Simulation summary

Task: estimate the r2SCAN result for a neutral Ge vacancy (site 4 of 9) in Ge9Si7 (Cm, monoclinic) (48 atoms per supercell).
Answer: mean outward relaxation of the nearest neighbours around the defect -0.211 angstrom and largest displacement magnitude among host-lattice atoms 0.336 angstrom

Task: estimate the HSE06 result for an In-on-Sn substitution in Sn2Cd2PSb3 (C2, monoclinic) (site fraction 1/8) (remark: doubtful: it includes the strain energy of another functional's geometry).
Answer: substitution energy 0.21 eV